{"formula": "monoclinic SrPb(OH)2Br2", "sg": "Cm", "xc": "r²SCAN", "nearest neighbours (O–H) [Å]": 0.97, "nearest neighbours (Pb–O) [Å]": 2.33, "nearest neighbours (Sr–O) [Å]": 2.49, "nearest neighbours (H–Br) [Å]": 2.84}
{"formula": "monoclinic PdPoI2", "sg": "P21/m", "xc": "r2SCAN+rVV10", "field gradient Vzz (Po) [×10²¹ V/m²]": -78.9, "field gradient's asymmetry (Po)": 0.33}